r2SCAN+U shifted to the HSE06 gap gives MnMoO$_6$Sr$_2$ (I4/m, No. 87) a calculated energy difference ΔE (absorption onset minus band gap) of 0.25 eV, an energy at which direct absorption first reaches 10 per micrometre of 2.42 eV, a linear absorption coefficient (direct transitions, 589 nm) of 1.1 per μm and a maximum theoretical PV efficiency for a 0.5-micrometer-thick absorber (direct absorption only) of 18.3 %.

r²SCAN gives Sc2Rh5GeSi2 (P4/mbm) an imaginary part of the interband dielectric function at 0.5 eV of 34, an imaginary part of the interband dielectric function at 0.75 eV of 27, an imaginary part of the interband dielectric function at 1 eV of 24, an imaginary part of the interband dielectric function at 1.25 eV of 20, an imaginary part of the interband dielectric function at 1.5 eV of 17 and an imaginary part of the interband dielectric function at 2 eV of 16.